{"compound": "strontium indium selenide Sr5InSe6", "space_group": "C2/m, monoclinic", "method": "r²SCAN+rVV10", "energy above hull (E_hull) [meV/atom]": 77, "E_coh [eV per atom]": 4.40, "mass density [g/cc]": 4.78}